{"formula": "KLi4NbO5", "sg": "P-1", "case": "neutral oxygen vacancy defect (VO) (site 4 of 5), 44 atoms/cell", "xc": "HSE06", "remark": "doubtful", "calculated max. energy gap near E_F [eV]": 2.740}
{"formula": "Cd3Zn3TeS2Se3", "sg": "P31m", "case": "neutral Te-on-Cd antisite, 36-atom cell", "xc": "PBE0", "remark": "doubtful", "calculated max. energy gap near E_F [eV]": 1.716}
{"formula": "molybdenite (MoS2)", "sg": "P63/mmc", "case": "neutral molybdenum-on-sulfur antisite defect (MoS), 24 atoms/cell", "xc": "HSE06", "calculated max. energy gap near E_F [eV]": 1.096, "calculated HOMO-LUMO energy gap ΔE_HL [eV]": 1.096, "maximum local spin moment [μ_B]": 2.126}
{"formula": "ordered WS0.5Se1.5", "sg": "P3m1", "case": "neutral sulfur vacancy defect (VS), 24 atoms/cell", "xc": "r2SCAN+rVV10", "calculated max. energy gap near E_F [eV]": 0.498, "calculated HOMO-LUMO energy gap ΔE_HL [eV]": 0.498}